The (111) surface of In5Bi3O (space group I4/mcm) was studied in r²SCAN+rVV10, where its work function equals 4.04 eV.